{"compound": "TiNbGaAl", "space_group": "Pmmm", "method": "MACE-MPA-0 (machine-learned potential)", "remark": "without LO-TO splitting", "highest-frequency Γ mode without LO–TO splitting [cm⁻¹]": 271}
{"compound": "HfPd₃", "space_group": "Pm3̄m", "method": "PBEsol", "remark": "without LO-TO splitting", "highest-frequency Γ mode without LO–TO splitting [cm⁻¹]": 206}